Relaxed structures from a DFT study of interstitial O near the interface of SiO2 on the polar faces of Al0.25Ga0.75N

They can include metastable forms and reference structures, such as a clean host or a free molecule. Learned potentials proposed many of the starting structures, and made any amorphous part.

A periodic cell (Al20Ga59H6N75O74Si33), relaxed in r2SCAN:
267
Lattice="11.4786 0 0 -0.4415 11.4701 0 0.8757 -0.6175 24.9292" pbc="T T T"
N 2.277 8.828 0.444
N 8.512 7.174 0.495
N 5.391 7.866 0.568
N 4.617 11.066 0.59
N 9.388 4.139 0.679
N 6.237 4.877 0.748
N 3.245 5.714 0.741
N 0.135 6.437 0.703
N 7.765 10.31 0.834
N 1.871 0.406 0.872
N 10.363 1.118 0.94
N 7.215 1.892 0.872
N 1.015 3.38 0.859
N 10.744 9.554 0.856
N 4.116 2.689 0.956
Ga 4.109 9.262 1.145
Ga 8.025 5.399 1.249
Ga 3.735 0.835 1.318
Ga 11.136 4.688 1.341
Al 5.007 6.164 1.343
Ga 1.879 7.037 1.289
Ga 10.281 7.71 1.253
Ga 7.172 8.489 1.258
Al 1.042 10.06 1.286
Ga 6.784 0.072 1.359
Ga 9.003 2.379 1.411
Al 9.468 10.839 1.439
Al 0.581 1.641 1.468
Ga 5.899 3.156 1.503
Ga 2.762 3.95 1.452
N 8.027 5.443 3.237
N 10.267 7.716 3.224
N 7.14 8.472 3.225
N 4.102 9.212 3.186
N 1.094 9.978 3.202
N 6.767 0.081 3.305
N 3.718 0.847 3.289
N 0.617 1.636 3.33
N 11.159 4.684 3.287
N 4.994 6.21 3.256
N 1.956 7.008 3.263
N 9.433 10.785 3.312
N 8.966 2.399 3.354
N 5.9 3.198 3.413
N 2.797 3.989 3.373
Al 5.412 7.979 3.848
Ga 1.942 0.321 3.882
Ga 10.313 1.114 3.933
Ga 9.381 4.205 3.927
Al 6.309 4.972 3.911
Al 3.255 5.745 3.905
Ga 0.15 6.475 3.885
Ga 8.498 7.22 3.883
Al 2.381 8.758 3.872
Ga 10.775 9.498 3.867
Ga 7.649 10.257 3.906
Ga 4.564 11.003 3.905
Ga 7.201 1.866 3.97
Ga 4.116 2.644 3.952
Ga 1.017 3.428 3.955
N 1.933 0.336 5.827
N 6.319 4.971 5.811
N 3.228 5.753 5.809
N 8.515 7.244 5.84
N 5.408 8.022 5.767
N 2.402 8.736 5.803
N 10.771 9.509 5.814
N 10.313 1.108 5.867
N 7.186 1.835 5.905
N 4.109 2.645 5.89
N 0.988 3.441 5.884
N 9.436 4.212 5.874
N 0.18 6.447 5.856
N 7.617 10.301 5.867
N 4.593 11.001 5.877
Al 1.923 6.981 6.42
Al 4.138 9.25 6.447
Ga 9.424 10.775 6.447
Al 6.76 0.081 6.478
Ga 3.697 0.834 6.478
Ga 0.611 1.617 6.475
Ga 8.976 2.395 6.458
Ga 5.894 3.185 6.489
Ga 2.776 3.957 6.457
Al 11.176 4.694 6.459
Ga 8.073 5.462 6.514
Ga 5.006 6.245 6.5
Ga 10.295 7.74 6.457
Ga 7.168 8.501 6.493
Ga 1.054 10.026 6.454
N 11.181 4.666 8.342
N 1.929 6.959 8.322
N 6.76 0.103 8.377
N 3.672 0.882 8.435
N 0.648 1.575 8.418
N 8.976 2.383 8.378
N 5.865 3.226 8.444
N 2.81 3.917 8.394
N 10.274 7.768 8.406
N 4.177 9.228 8.364
N 1.066 10.09 8.421
N 9.436 10.765 8.385
N 8.034 5.442 8.469
N 5.059 6.244 8.498
N 7.131 8.478 8.46
Al 4.117 2.674 8.943
Ga 0.117 6.463 8.942
Ga 2.38 8.756 8.919
Al 1.956 0.365 9.045
Ga 10.307 1.1 8.975
Ga 7.207 1.905 9.024
Ga 1.031 3.389 9.039
Ga 9.414 4.164 9.023
Ga 3.273 5.683 9.034
Ga 7.657 10.279 9.003
Ga 4.562 11.039 9.026
Al 6.32 4.949 9.136
Ga 8.513 7.238 9.105
Ga 10.776 9.534 9.073
Al 5.421 8.005 9.152
N 4.089 2.724 10.783
N 10.302 1.117 10.88
N 9.435 4.102 10.935
N 0.154 6.489 10.866
N 2.362 8.684 10.857
N 7.694 10.289 10.922
N 1.991 0.386 10.996
N 7.258 1.913 10.975
N 0.996 3.307 10.985
N 3.205 5.72 11.023
N 8.536 7.243 11.047
N 4.536 11.021 11.018
N 6.32 4.931 11.098
N 5.345 8.078 11.146
N 10.827 9.576 11.075
Al 1.875 6.95 11.192
Ga 6.797 0.113 11.526
Ga 3.803 0.996 11.496
Ga 11.201 4.671 11.522
Ga 9.435 10.831 11.538
Al 0.552 1.538 11.561
Al 9.023 2.366 11.561
Ga 5.825 3.081 11.584
Ga 1.178 10.049 11.569
Ga 2.751 3.889 11.661
Ga 8.166 5.408 11.669
Ga 10.331 7.739 11.743
Ga 7.22 8.54 11.691
Al 3.945 9.334 11.662
Ga 4.979 6.214 11.802
O 5.097 1.992 13.041
O 2.696 9.746 13.109
O 11.722 0.95 13.179
H 2.803 3.78 13.18
O 6.953 -0.063 13.297
O 9.318 2.131 13.254
O 11.411 5.143 13.259
H 10.538 7.856 13.257
O 8.716 5.272 13.382
O 7.531 8.915 13.46
O 5.005 6.039 13.629
O 9.097 11.036 13.746
Si 10.307 1.081 13.964
Si 7.51 10.409 14.047
Si 10.107 5.243 14.191
Si 5.235 2.289 14.65
O 3.311 7.712 14.634
Si 3.027 9.293 14.685
O 6.413 3.43 14.776
O 4.406 10.076 14.919
Si 4.17 6.368 14.97
O 3.761 2.732 15.152
O 10.177 4.001 15.219
O 10.131 6.553 15.183
O 3.022 5.246 15.256
O 10.649 1.462 15.496
O 5.647 1.039 15.576
O 6.936 10.479 15.571
O 1.181 3.245 15.682
Si 2.714 3.76 15.828
O 1.902 9.561 15.814
O 7.79 5.591 15.905
Si 5.394 10.936 15.868
Si 11.094 2.958 16.009
Si 7.155 4.078 16.075
O 5.086 6.593 16.331
Si 8.982 6.673 16.297
O 8.661 8.271 16.518
O 8.164 3.007 16.748
O 10.939 9.67 16.65
O 5.958 4.28 17.156
Si 0.989 9.413 17.162
O 2.999 3.79 17.398
Si 9.49 9.4 17.352
O 4.9 10.59 17.361
O 10.655 3.07 17.577
O 8.629 10.751 17.634
Si 5.625 5.78 17.668
O 9.503 6.195 17.757
O 1.105 7.958 17.914
Si 9.101 2.972 18.083
O 1.46 10.561 18.229
O 6.954 6.293 18.499
Si 3.16 4.632 18.747
O 4.415 5.66 18.721
O 9.892 8.911 18.85
Si 5.391 -0.429 18.914
O 8.923 1.595 18.887
Si 8.464 5.791 18.937
Si 8.495 0.049 18.966
O 1.859 5.567 18.964
O 4.503 0.919 19.127
O 8.611 4.176 19.069
O 6.919 -0.034 19.168
Si 1.416 7.09 19.276
Si 1.697 -0.345 19.75
O 3.417 3.463 19.821
O 4.471 9.759 19.805
O 2.099 1.21 19.942
O 2.629 7.843 20.031
Si 3.584 1.88 20.076
Si 9.973 9.846 20.183
O 11.2 10.888 20.163
O 8.943 6.498 20.308
O 11.611 6.898 20.265
O 8.668 10.777 20.273
Si 3.286 9.144 20.731
O 2.16 10.306 20.809
Si 10.232 7.135 21.063
O 10.089 8.728 21.324
O 4.305 1.903 21.521
O 5.814 -0.237 22.065
O 5.27 6.57 22.306
O 3.633 8.73 22.27
Si 5.229 1.154 22.586
O 10.188 6.476 22.58
O 1.56 7.283 23.214
O 8.767 4.032 23.348
O 5.336 4.218 23.345
O 11.455 4.252 23.272
O 6.193 8.705 23.254
O 6.407 1.946 23.375
O 10.203 1.879 23.38
O 2.674 4.591 23.372
O 7.523 6.234 23.378
O 1.559 0.883 23.502
O 8.78 8.344 23.549
Ga 6.036 10.439 23.542
O 8.234 -0.525 23.558
O 4.416 6.638 23.56
Si 6.199 7.191 23.612
Si 2.676 8.375 23.552
O 10.357 10.34 23.631
O 4.133 0.604 23.729
Ga 7.023 3.7 23.743
Ga 1.14 5.562 23.674
Si 9.036 6.77 23.687
O 1.948 9.845 23.695
Si 10.194 3.424 23.788
Ga 11.297 0.579 23.889
Si 4.097 4.978 23.91
Si 2.708 -0.075 24.04
Si 8.872 9.87 23.995
H 8.067 1.242 24.776
H 1.924 2.752 24.763
H 11.563 9.031 24.764
H 5.086 2.114 24.871

A periodic cell (Al20Ga59H6N75O74Si33, charge +1, net moment 1 μB), relaxed in r2SCAN:
267
Lattice="11.4786 0 0 -0.4415 11.4701 0 0.8757 -0.6175 24.9292" pbc="T T T"
N 2.28 8.828 0.439
N 8.516 7.174 0.496
N 5.401 7.88 0.577
N 4.622 11.061 0.589
N 9.394 4.139 0.679
N 6.241 4.878 0.74
N 3.265 5.708 0.724
N 0.144 6.432 0.699
N 7.772 10.312 0.837
N 1.874 0.404 0.872
N 10.367 1.116 0.939
N 7.219 1.892 0.87
N 1.021 3.379 0.859
N 10.748 9.552 0.858
N 4.121 2.685 0.953
Ga 4.104 9.268 1.161
Ga 3.736 0.833 1.321
Ga 11.141 4.685 1.343
Ga 8.033 5.397 1.251
Al 5.019 6.166 1.35
Ga 1.885 7.034 1.285
Ga 10.29 7.707 1.254
Ga 7.192 8.494 1.272
Al 1.044 10.059 1.291
Ga 6.79 0.073 1.363
Ga 9.009 2.378 1.412
Al 9.475 10.839 1.444
Al 0.584 1.64 1.47
Ga 5.904 3.156 1.501
Ga 2.767 3.944 1.451
N 8.032 5.442 3.238
N 10.274 7.714 3.225
N 7.148 8.473 3.232
N 4.108 9.212 3.189
N 1.099 9.977 3.205
N 6.772 0.081 3.306
N 3.723 0.846 3.289
N 0.623 1.636 3.331
N 11.165 4.684 3.289
N 5 6.211 3.256
N 1.965 7.006 3.257
N 9.439 10.785 3.316
N 8.971 2.398 3.355
N 5.906 3.199 3.411
N 2.803 3.989 3.37
Ga 1.947 0.321 3.885
Ga 10.319 1.114 3.937
Ga 9.387 4.203 3.929
Al 6.315 4.971 3.914
Al 3.261 5.744 3.907
Ga 0.157 6.473 3.886
Ga 8.507 7.218 3.887
Al 5.418 7.98 3.854
Al 2.386 8.757 3.875
Ga 10.781 9.496 3.871
Ga 7.656 10.259 3.913
Ga 4.57 11.005 3.91
Ga 7.207 1.867 3.972
Ga 4.122 2.643 3.952
Ga 1.022 3.427 3.957
N 1.938 0.336 5.83
N 6.324 4.971 5.813
N 3.233 5.754 5.81
N 8.521 7.244 5.845
N 5.414 8.022 5.771
N 2.407 8.735 5.806
N 10.776 9.51 5.819
N 10.317 1.108 5.873
N 7.191 1.835 5.908
N 4.114 2.645 5.89
N 0.993 3.441 5.887
N 9.441 4.212 5.877
N 0.186 6.448 5.858
N 7.622 10.302 5.873
N 4.598 11.001 5.881
Al 1.929 6.982 6.422
Al 6.765 0.081 6.482
Ga 3.701 0.835 6.481
Ga 0.616 1.617 6.478
Ga 8.98 2.395 6.461
Ga 5.898 3.184 6.49
Ga 2.782 3.957 6.457
Al 11.182 4.695 6.46
Ga 8.078 5.462 6.514
Ga 5.011 6.245 6.501
Ga 10.302 7.741 6.46
Ga 7.173 8.502 6.495
Al 4.142 9.25 6.451
Ga 1.059 10.027 6.458
Ga 9.43 10.775 6.452
N 11.185 4.668 8.348
N 1.933 6.96 8.327
N 6.765 0.103 8.382
N 3.677 0.883 8.438
N 0.653 1.574 8.423
N 8.981 2.384 8.384
N 5.869 3.225 8.447
N 2.814 3.918 8.396
N 10.28 7.772 8.413
N 4.183 9.228 8.368
N 1.071 10.092 8.427
N 9.442 10.766 8.392
N 8.038 5.443 8.472
N 5.064 6.244 8.5
N 7.137 8.479 8.466
Al 4.121 2.672 8.945
Ga 0.126 6.465 8.944
Ga 2.385 8.759 8.924
Ga 10.314 1.1 8.982
Ga 7.21 1.905 9.028
Ga 1.037 3.387 9.038
Ga 9.418 4.166 9.022
Ga 3.278 5.683 9.035
Ga 7.664 10.28 9.008
Ga 4.565 11.039 9.031
Al 1.962 0.366 9.053
Al 6.322 4.948 9.134
Ga 8.519 7.24 9.105
Ga 10.785 9.538 9.082
Al 5.425 8.006 9.155
N 4.088 2.729 10.785
N 10.304 1.119 10.887
N 9.443 4.101 10.942
N 0.157 6.495 10.872
N 2.367 8.688 10.861
N 7.701 10.289 10.928
N 1.997 0.391 11.004
N 7.26 1.914 10.98
N 0.995 3.309 10.986
N 3.208 5.721 11.026
N 4.538 11.023 11.022
N 6.323 4.93 11.1
N 8.54 7.245 11.052
N 10.835 9.584 11.089
Al 1.882 6.957 11.198
N 5.348 8.078 11.15
Ga 6.796 0.112 11.53
Ga 3.808 1 11.514
Ga 11.211 4.676 11.523
Al 0.556 1.538 11.57
Al 9.021 2.363 11.574
Ga 5.824 3.08 11.589
Ga 1.19 10.056 11.593
Ga 9.435 10.832 11.56
Ga 2.755 3.892 11.659
Ga 8.154 5.416 11.664
Ga 10.335 7.744 11.742
Ga 7.217 8.544 11.698
Al 3.948 9.338 11.667
Ga 4.978 6.218 11.809
O 5.087 1.979 13.037
O 2.68 9.761 13.109
O 11.721 0.946 13.185
H 2.78 3.781 13.18
O 6.954 -0.066 13.299
O 9.322 2.134 13.264
O 11.41 5.142 13.262
H 10.521 7.86 13.263
O 8.726 5.236 13.372
O 7.535 8.913 13.464
O 5.006 6.032 13.631
O 9.096 11.036 13.748
Si 10.309 1.08 13.974
Si 7.508 10.408 14.056
Si 10.117 5.233 14.204
Si 5.226 2.281 14.649
O 3.299 7.709 14.604
Si 3.016 9.29 14.682
O 6.408 3.418 14.767
O 4.402 10.063 14.912
Si 4.159 6.368 14.965
O 3.753 2.733 15.142
O 10.183 4.002 15.233
O 3.01 5.245 15.247
O 10.111 6.559 15.166
O 10.647 1.46 15.506
O 5.631 1.029 15.573
O 6.926 10.475 15.575
O 1.178 3.241 15.69
Si 2.711 3.761 15.828
O 1.895 9.553 15.814
O 7.78 5.59 15.876
Si 5.38 10.927 15.868
Si 11.095 2.951 16.026
Si 7.144 4.076 16.067
O 5.067 6.601 16.328
Si 8.963 6.676 16.289
O 8.649 8.272 16.51
O 10.929 9.664 16.646
O 8.158 3.014 16.744
O 5.946 4.287 17.141
Si 0.978 9.409 17.161
Si 9.481 9.4 17.35
O 3.004 3.794 17.396
O 4.879 10.582 17.358
O 10.647 3.068 17.588
O 8.622 10.752 17.629
Si 5.612 5.785 17.662
O 9.489 6.188 17.743
O 1.095 7.953 17.911
Si 9.089 2.972 18.085
O 1.447 10.556 18.228
O 6.947 6.296 18.485
Si 3.154 4.634 18.747
O 4.411 5.66 18.725
O 9.879 8.907 18.847
Si 5.376 -0.428 18.908
O 8.907 1.594 18.885
Si 8.454 5.789 18.93
Si 8.481 0.048 18.96
O 1.851 5.567 18.963
O 4.489 0.921 19.123
O 8.597 4.176 19.069
O 6.904 -0.035 19.156
Si 1.406 7.088 19.273
Si 1.679 -0.346 19.747
O 3.405 3.464 19.822
O 4.46 9.766 19.812
O 2.081 1.21 19.934
O 2.619 7.843 20.032
Si 3.564 1.879 20.067
Si 9.956 9.845 20.18
O 11.184 10.885 20.163
O 8.934 6.496 20.301
O 11.602 6.9 20.264
O 8.65 10.774 20.269
Si 3.269 9.148 20.726
O 2.144 10.309 20.811
Si 10.221 7.136 21.056
O 10.067 8.727 21.323
O 4.278 1.896 21.519
O 5.84 -0.216 22.067
O 5.264 6.591 22.313
O 3.624 8.733 22.269
Si 5.21 1.16 22.58
O 10.182 6.479 22.578
O 1.567 7.275 23.212
O 6.16 8.694 23.217
O 8.781 4.04 23.343
O 11.467 4.242 23.269
O 5.374 4.29 23.269
O 10.196 1.874 23.386
O 6.365 1.984 23.376
O 2.693 4.596 23.356
O 7.517 6.225 23.389
O 1.558 0.889 23.507
Si 2.662 8.385 23.549
Ga 6.027 10.437 23.547
O 8.225 -0.54 23.56
O 4.444 6.649 23.566
O 8.747 8.338 23.555
O 10.355 10.334 23.627
O 4.134 0.584 23.723
Ga 7.038 3.723 23.736
Ga 1.147 5.555 23.67
Si 9.037 6.766 23.689
Si 6.219 7.198 23.659
O 1.93 9.847 23.692
Si 10.204 3.421 23.787
Ga 11.296 0.575 23.886
Si 4.112 4.974 23.901
Si 2.701 -0.076 24.041
Si 8.873 9.865 23.998
H 8.079 1.242 24.774
H 1.925 2.744 24.763
H 11.565 9.032 24.767
H 5.098 2.102 24.868

A periodic cell (Al20Ga59H6N75O74Si33), relaxed in r2SCAN:
267
Lattice="11.4786 0 0 -0.4415 11.4701 0 0.8757 -0.6175 24.9292" pbc="T T T"
N 8.557 7.198 0.491
N 0.199 6.417 0.62
N 5.379 7.853 0.592
N 2.285 8.847 0.593
N 4.616 11.003 0.55
N 9.4 4.154 0.66
N 6.225 4.926 0.672
N 7.217 1.902 0.822
N 10.773 9.57 0.84
N 7.78 10.314 0.822
N 1.884 0.422 0.898
N 10.372 1.121 0.932
N 1.027 3.36 0.898
N 4.131 2.686 0.996
N 3.235 5.678 0.984
Ga 8.041 5.418 1.22
Ga 10.35 7.707 1.214
Ga 4.09 9.245 1.224
Ga 6.777 0.071 1.305
Ga 3.763 0.817 1.311
Ga 11.164 4.701 1.31
Ga 1.878 7.064 1.33
Ga 7.193 8.493 1.251
Al 1.062 10.075 1.314
Ga 9.011 2.386 1.389
Ga 5.915 3.188 1.441
Al 5.027 6.166 1.39
Al 9.484 10.836 1.426
Al 0.583 1.631 1.491
Ga 2.755 3.876 1.575
N 8.027 5.442 3.211
N 10.291 7.709 3.199
N 7.147 8.468 3.215
N 4.118 9.204 3.235
N 1.097 9.986 3.235
N 6.771 0.083 3.268
N 3.735 0.835 3.292
N 0.617 1.629 3.349
N 8.973 2.397 3.334
N 11.169 4.684 3.273
N 4.999 6.203 3.283
N 1.961 7 3.312
N 9.439 10.778 3.301
N 5.915 3.207 3.373
N 2.798 3.954 3.476
Ga 1.954 0.322 3.896
Ga 10.312 1.106 3.931
Ga 7.206 1.867 3.944
Ga 9.389 4.204 3.908
Al 6.321 4.964 3.917
Al 3.254 5.731 3.941
Ga 0.157 6.466 3.899
Ga 8.517 7.219 3.861
Al 5.426 7.974 3.872
Al 2.383 8.756 3.897
Ga 10.783 9.493 3.867
Ga 7.652 10.261 3.888
Ga 4.582 11.001 3.914
Ga 4.146 2.624 3.968
Ga 1.001 3.417 3.986
N 1.942 0.337 5.84
N 6.328 4.963 5.812
N 3.237 5.749 5.838
N 8.524 7.239 5.825
N 5.42 8.013 5.782
N 2.407 8.733 5.825
N 10.772 9.504 5.816
N 10.314 1.102 5.866
N 7.192 1.83 5.887
N 4.129 2.634 5.904
N 0.982 3.435 5.91
N 9.44 4.209 5.861
N 0.181 6.44 5.868
N 7.62 10.299 5.854
N 4.604 10.996 5.884
Al 1.927 6.976 6.432
Ga 9.426 10.77 6.444
Al 6.769 0.079 6.476
Ga 3.707 0.827 6.489
Ga 0.611 1.609 6.484
Ga 8.979 2.392 6.451
Ga 5.908 3.177 6.496
Ga 2.783 3.945 6.46
Al 11.175 4.69 6.47
Ga 8.082 5.459 6.51
Ga 5.017 6.236 6.511
Ga 10.299 7.736 6.46
Ga 7.18 8.498 6.49
Al 4.147 9.245 6.454
Ga 1.056 10.024 6.459
N 1.93 6.952 8.333
N 6.766 0.101 8.375
N 3.676 0.876 8.444
N 0.649 1.568 8.427
N 8.979 2.381 8.373
N 5.872 3.221 8.45
N 2.813 3.909 8.399
N 11.18 4.662 8.352
N 10.276 7.765 8.408
N 4.184 9.223 8.369
N 1.067 10.086 8.425
N 9.439 10.761 8.383
N 8.038 5.439 8.466
N 5.066 6.237 8.505
N 7.138 8.474 8.458
Al 4.121 2.668 8.946
Ga 0.116 6.458 8.948
Ga 2.383 8.753 8.916
Al 1.957 0.36 9.05
Ga 10.307 1.096 8.976
Ga 7.213 1.901 9.026
Ga 1.033 3.384 9.043
Ga 9.415 4.159 9.028
Ga 3.278 5.675 9.036
Ga 7.661 10.275 9.002
Ga 4.568 11.034 9.027
Al 6.326 4.945 9.14
Ga 8.517 7.234 9.107
Ga 10.778 9.531 9.075
Al 5.428 8.001 9.152
N 4.091 2.72 10.785
N 10.302 1.114 10.882
N 9.434 4.098 10.94
N 0.154 6.484 10.871
N 2.365 8.679 10.85
N 7.697 10.285 10.921
N 1.991 0.38 11
N 7.261 1.909 10.975
N 0.996 3.303 10.991
N 3.208 5.715 11.026
N 8.539 7.238 11.048
N 4.538 11.016 11.018
N 6.321 4.928 11.103
N 5.348 8.073 11.144
N 10.829 9.572 11.077
Al 1.878 6.946 11.184
Ga 6.798 0.109 11.523
Ga 3.802 0.99 11.489
Ga 11.202 4.668 11.528
Ga 9.436 10.826 11.539
Al 0.552 1.533 11.565
Al 9.024 2.362 11.565
Ga 5.828 3.078 11.584
Ga 1.181 10.04 11.572
Ga 2.753 3.885 11.663
Ga 8.166 5.404 11.674
Ga 10.332 7.735 11.748
Ga 7.222 8.534 11.688
Al 3.947 9.327 11.655
Ga 4.98 6.212 11.807
O 5.109 1.999 13.041
O 2.683 9.73 13.096
O 11.717 0.944 13.182
H 2.805 3.778 13.181
O 6.949 -0.071 13.293
O 9.315 2.127 13.258
O 11.403 5.144 13.265
H 10.536 7.855 13.261
O 8.708 5.27 13.389
O 7.533 8.907 13.456
O 5.001 6.061 13.637
O 9.091 11.032 13.752
Si 10.304 1.077 13.968
Si 7.506 10.402 14.042
Si 10.1 5.244 14.197
Si 5.237 2.298 14.647
O 3.31 7.725 14.673
Si 3.003 9.3 14.68
O 6.406 3.444 14.787
O 4.367 10.109 14.91
Si 4.166 6.373 14.982
O 3.756 2.729 15.141
O 10.172 4.002 15.225
O 3.016 5.247 15.247
O 10.117 6.555 15.189
O 10.647 1.462 15.5
O 5.66 1.052 15.571
O 6.915 10.463 15.56
O 1.18 3.246 15.684
Si 2.714 3.76 15.819
O 1.842 9.576 15.77
O 7.78 5.585 15.918
Si 5.381 10.946 15.851
Si 11.093 2.958 16.011
Si 7.15 4.072 16.092
Si 8.965 6.673 16.3
O 5.077 6.575 16.352
O 8.613 8.265 16.508
O 10.868 9.689 16.613
O 8.164 2.999 16.758
Si 0.921 9.42 17.111
O 5.961 4.268 17.183
Si 9.431 9.407 17.334
O 4.887 10.609 17.344
O 3.021 3.79 17.385
O 10.659 3.073 17.58
O 8.565 10.753 17.628
Si 5.619 5.768 17.689
O 9.492 6.207 17.763
O 1.025 7.956 17.844
Si 9.108 2.969 18.089
O 1.395 10.557 18.184
O 6.947 6.285 18.525
Si 3.134 4.641 18.732
O 4.413 5.646 18.751
O 9.841 8.911 18.826
Si 5.35 -0.36 18.88
O 8.943 1.592 18.898
O 1.835 5.589 18.883
Si 8.466 5.79 18.946
Si 8.452 0.063 18.962
O 4.449 0.982 19.06
O 8.617 4.175 19.074
O 6.871 0.056 19.153
Si 1.389 7.107 19.203
Si 1.619 -0.341 19.699
O 3.35 3.477 19.82
O 4.426 9.857 19.796
O 2.023 1.215 19.864
O 2.619 7.887 19.896
Si 3.499 1.885 20.031
O 11.116 10.92 20.103
O 11.62 6.914 20.241
Si 9.917 9.849 20.157
O 8.955 6.484 20.323
O 8.589 10.749 20.263
Si 3.228 9.176 20.661
O 2.067 10.302 20.763
Si 10.248 7.147 21.049
O 10.083 8.738 21.298
O 4.163 1.842 21.497
O 3.657 8.703 22.136
O 5.897 -0.066 22.173
O 2.691 5.067 22.427
Si 5.172 1.29 22.61
O 10.249 6.499 22.58
O 5.632 5.292 22.932
O 6.152 8.473 23.044
O 6.102 2.467 23.248
Si 4.014 5.359 23.219
O 8.835 4.074 23.298
O 11.564 4.219 23.291
O 1.558 7.405 23.308
O 10.239 1.895 23.371
O 7.587 6.267 23.437
Ga 5.992 10.242 23.446
O 1.598 0.807 23.479
Ga 1.193 5.627 23.501
O 8.803 8.366 23.522
O 7.715 10.858 23.547
Ga 7.029 4.057 23.62
Si 2.892 8.277 23.569
O 10.341 10.38 23.599
Si 9.094 6.813 23.69
O 4.221 6.932 23.689
Si 6.09 7.032 23.702
O 2.244 9.824 23.727
O 4.156 0.718 23.796
Si 10.241 3.444 23.769
Ga 11.337 0.593 23.885
Si 8.878 9.88 23.985
Si 2.779 -0.086 24.064
O 3.817 4.45 24.586
H 8.101 1.269 24.726
H 11.642 9.023 24.744
H 2.001 2.717 24.809
H 5.007 2.186 24.915
